Computed values

| Crystal | Symmetry | System | Theory | Result |
|---|---|---|---|---|
| C32H16O6 | P2_1/c, monoclinic | - | r²SCAN+D3(BJ) | longest distance from C to its first shell of neighbours 1.476 Å |
| C2N2S2Se | Pnma, orthorhombic | (001) biaxial strain, ε = +3.6% | r²SCAN+D3(BJ) | longest distance from C to its first shell of neighbours 1.163 Å; strain normal to the (001) plane -3.279 % |
| C6H3I3 | P2_12_12_1, orthorhombic | under 3 GPa | HSE06+D3 | longest distance from C to its first shell of neighbours 1.387 Å; change in volume -20.38 % |
| C27H22N2O | P-1, triclinic | under 2 GPa | rVV10 | longest distance from C to its first shell of neighbours 1.525 Å; change in volume -9.300 % |
| C40H42 | P-1 | at 1 GPa | rVV10 | longest distance from C to its first shell of neighbours 1.505 Å; change in volume -6.300 % |
| C10H16N2O8Pd | P1, triclinic | under 1.5 GPa | rVV10 | longest distance from C to its first shell of neighbours 1.499 Å; change in volume -5.661 % |
| C12H4Cl4S4 | P21/c | at 2 GPa | r²SCAN+D3(BJ) | longest distance from C to its first shell of neighbours 1.413 Å; change in volume -10.27 % |
| CO2 | Pbcn, orthorhombic | under 4 GPa | HSE06+D3 | longest distance from C to its first shell of neighbours 1.160 Å; change in volume -22.74 % |
| CF4 | Cmc2_1, orthorhombic | under 3 GPa | HSE06+D3 | longest distance from C to its first shell of neighbours 1.325 Å; change in volume -19.92 % |
| C14H24Si2 | C2/m, monoclinic | under 1 GPa | HSE06+D3 | longest distance from C to its first shell of neighbours 1.217 Å; change in volume -7.649 % |
| C6H8O5 | P2/c | at 1 GPa | HSE06+D3 | longest distance from C to its first shell of neighbours 1.389 Å; change in volume -4.610 % |
| C12H12Cl4AuN2 | P-1, triclinic | - | r²SCAN+D3(BJ) | longest distance from C to its first shell of neighbours 1.446 Å |
| Si5Ge6C | Pm, monoclinic | under 3 GPa | DFT-r2SCAN | longest distance from C to its first shell of neighbours 2.202 Å; change in volume -3.082 % |
| C4H4FN3O | P21/c | at 2 GPa | HSE06+D3 | longest distance from C to its first shell of neighbours 1.415 Å; change in volume -9.120 % |
| V3GaC | Cmcm, orthorhombic | under 6 GPa | DFT-r2SCAN | longest distance from C to its first shell of neighbours 2.012 Å; change in volume -2.878 % |
| Si2C3 | Imma, orthorhombic | (010) biaxial strain, ε = +0.8% | r²SCAN+D3(BJ) | longest distance from C to its first shell of neighbours 1.529 Å; strain normal to the (010) plane -0.398 % |
| C4H3N3 | Pc, monoclinic | - | r²SCAN+D3(BJ) | longest distance from C to its first shell of neighbours 1.406 Å |
| C5H6N2O5 | P-1, triclinic | (001) biaxial strain, ε = -1.2% | r²SCAN+D3(BJ) | longest distance from C to its first shell of neighbours 1.496 Å; strain normal to the (001) plane 1.159 % |
| C2N2Te3 | Pnma | at 1 GPa | r²SCAN+rVV10 | longest distance from C to its first shell of neighbours 1.164 Å; change in volume -5.975 % |
| V2Cr2C3 | C2/m, monoclinic | (001) biaxial strain, ε = +1.5% | DFT-r2SCAN | longest distance from C to its first shell of neighbours 2.085 Å; strain normal to the (001) plane -0.754 % |
| C19Cr2Fe3O19Sb2 | P-1, triclinic | uniaxial strain ∥ [010]: -3% | r²SCAN+rVV10 | longest distance from C to its first shell of neighbours 1.149 Å; mean transverse strain 0.637 % |
| CTe2 | Pbcn, orthorhombic | (001) biaxial strain, ε = -1.6% | HSE06+D3 | longest distance from C to its first shell of neighbours 1.896 Å; strain normal to the (001) plane 0.961 % |
| C8H7BrO2 | P-1 | +1% biaxial strain in the (001) plane | r²SCAN+D3(BJ) | longest distance from C to its first shell of neighbours 1.466 Å; strain normal to the (001) plane -0.909 % |
| C16H28CuN2O2 | C2/c, monoclinic | (100) biaxial strain, ε = -2.25% | HSE06+D3 | longest distance from C to its first shell of neighbours 1.504 Å |